the reaction C2H6* → C2H5* + H* on Al/Rh-terminated RhAl(110) by r2SCAN+rVV10//rev-vdW-DF2 (remark: the same calculation in rev-vdW-DF2 missed its lab check) -> activation barrier from the adsorbed reactant 0.78 eV, energy of the transition state relative to the gas-phase reactant 0.48 eV
splitting of surface-bound Zn(C2H5)(acac) into Zn(C2H5)* and acac* at Cu(111), acac: acetylacetonate by optB88-vdW//rev-vdW-DF2 (remark: the same calculation in rev-vdW-DF2 missed its lab check; the top lies below the separated reactants or products) -> activation barrier from the adsorbed reactant 0.28 eV, energy of the transition state relative to the gas-phase reactant -1.09 eV